According to RPBE, a single Ru adatom on fcc Co(100) (remark: the same calculation in r2SCAN+rVV10 missed its lab check on metal adatoms) has an adsorption energy from the free atom (negative if bound) of -4.660 eV.
At the RPBE level, the Co monomer on a monolayer of Ni strained pseudomorphically to Cu(100) (remark: the same calculation in r2SCAN+rVV10 missed its lab check on metal adatoms; the added element's arrangement is assumed) shows an adsorption energy from the free atom (negative if bound) of -3.875 eV.
According to PBEsol, a single Al adatom on Ru(0001) (remark: the same calculation in r2SCAN+rVV10 missed its lab check on metal adatoms) has an adsorption energy from the free atom (negative if bound) of -4.500 eV.
At the r2SCAN+rVV10 level, a single Mo adatom on W(110) under 1.5% of biaxial compression (remark: this method missed its lab check on metal adatoms) shows an adsorption energy from the free atom (negative if bound) of -5.243 eV.
According to r2SCAN+rVV10, an isolated Ir adatom on Mo(110) (remark: this method missed its lab check on metal adatoms) has an adsorption energy from the free atom (negative if bound) of -7.435 eV.
According to PBEsol, a single Cu adatom on Ta(110) with Ge in a quarter of its top layer (remark: the same calculation in r2SCAN+rVV10 missed its lab check on metal adatoms; the clean slab's structure differs between functionals; the added element's arrangement is assumed) has an adsorption energy from the free atom (negative if bound) of -3.834 eV.
According to HSE06+D3(BJ)//r2SCAN+rVV10, a single Ga adatom on bare Si(100), with buckled dimers (p(2×2)) (remark: the same calculation in r2SCAN+rVV10 missed its lab check on metal adatoms; D3's coefficients switch near this geometry; may depend on the cell and k-mesh) has an adsorption energy from the free atom (negative if bound) of -2.768 eV.
At the RPBE level, a single Ir adatom on one layer of pseudomorphic Cu on Ir(111) (remark: the same calculation in r2SCAN+rVV10 missed its lab check on metal adatoms; the added element's arrangement is assumed) shows an adsorption energy from the free atom (negative if bound) of -3.932 eV.
According to HSE06+D3(BJ)//r2SCAN+rVV10, a single Cr adatom on a MoS<sub>2</sub> monolayer (remark: the same calculation in r2SCAN+rVV10 missed its lab check on metal adatoms) has an adsorption energy from the free atom (negative if bound) of -1.368 eV.